Calculations on Ag2TiSSe2 (Cmc21, No. 36) with r²SCAN yield an electron effective mass m* of 0.94 m0.
Calculations on Ta2V2Cr7WMo4 (I-42m, No. 121) with SevenNet-l3i5 (machine-learned potential) yield a formation enthalpy of -0.04 eV per atom.
Calculations on HfGeO4 (Cmmm) with SevenNet-0+D3(BJ) (machine-learned potential) (remark: without LO-TO splitting) yield a highest Γ-point phonon frequency of 785 cm⁻¹.
Calculations on Ni2GeSi (P4/nmm) with LDA yield a N(E) within ~0.2 eV of EF of 0.292 states/eV per atom.
Calculations on Ba2Si3O8 (P21, No. 4) (+1.5% biaxial (001) strain at constant perpendicular cell length) with HSE06 (remark: doubtful) yield an orientationally averaged effective hole mass (harmonic average) of 5.476 m0.
With BLYP, we obtain for Ga2B3NSb4 (R3m, No. 160) a N(E) within ~0.2 eV of EF of 0.278 states/eV per atom.
Calculations on Zr2WGe6 (C222) with PBEsol yield a bulk modulus K of 143 GPa.
Calculations on HfAuSi2 (P4/nmm, No. 129) with BLYP yield a formation enthalpy of -0.13 eV per atom.
With HSE06, we obtain for HfTaTi2O8 (C2/m, No. 12) (ε_biax = +4.5% in the (001) plane) a computed Eg of 0.00 eV.
Calculations on Sc2ZnSb4 (P-4m2, No. 115) (ε_biax = +0.8% in the (001) plane) with PBEsol (remark: doubtful: the k-mesh, or the interpolation on it, may be too coarse) yield a N(E) within ~0.2 eV of EF of 0.336 states/eV per atom.
With r²SCAN, we obtain for Sr4Hf3O10 (I4/mmm, No. 139) a formation enthalpy of -3.64 eV per atom.
Calculations on L21 TiCu2Al (ε_biax = +1.2% in the (111) plane) with PBEsol yield a N(E) within ~0.2 eV of EF of 0.433 states/eV per atom, a Fermi velocity averaged over the Fermi surface of 4.887 10⁵ m/s, a strain energy of 3.435 meV per atom and a mean in-plane stress (negative in compression) of 3.820 GPa.